Calculated properties

Calculations on Cu4TiSe4 (I-42m) with HLE17 yield an average electron effective mass of 1.92 m_e.
Calculations on trigonal CaMg2PAs (P3m1, #156) with DFT-LDA yield a lowest Γ-point phonon frequency excluding acoustic modes (imaginary reported as negative) of 137.5 1/cm, an orientationally averaged electronic relative permittivity εr,∞ of 8.776 and a long-wavelength refractive index n∞ averaged over polarisation directions of 2.962.
With PET-OMAD-S (machine-learned potential), we obtain for SrAl2P2 (P63/mmc) a bulk modulus of 65 GPa.
Calculations on rhombohedral Pd2In (R3m, #160) with GGA-PBEsol yield a bulk resistivity × MFP, basal plane of 9.512 10⁻¹⁶ Ω m², a ρ0λ along c of 11.47 10⁻¹⁶ Ω m², a Poisson's ratio (Hill) of 0.387, a longitudinal acoustic velocity (polycrystalline average) of 4.103 km s⁻¹, a polycrystalline transverse sound velocity of 1.764 km s⁻¹ and a Debye temperature ΘD from the average sound velocity of 232.4 K.
Calculations on Ta2IrCo5 (Amm2) with GGA-PBEsol yield a lowest Γ-point phonon frequency excluding acoustic modes (imaginary reported as negative) of 100.4 1/cm, an electron-phonon coupling strength λ of 0.203 and an electronic mean free path at T = 300 K of 8.985 nm.
Calculations on rhombohedral Ag5Pd (R32, #155) with EAM (force field) yield a lowest Γ-point phonon frequency excluding acoustic modes (imaginary reported as negative) of 69.01 1/cm.
With GGA-PBEsol, we obtain for cubic Mg2Pt6B (Fm-3m, #225) a bulk modulus of 209 GPa.
Calculations on tetragonal Ta3MoW4 (P4/mmm, #123) with r²SCAN yield a phonon-limited basal-plane resistivity at 300 K of 4.524 μΩ cm, a phonon-induced electrical resistivity in the c direction at 300 K of 5.837 μΩ cm, an electron-phonon coupling strength λ of 0.230 and an electronic mean free path at T = 300 K of 19.75 nm.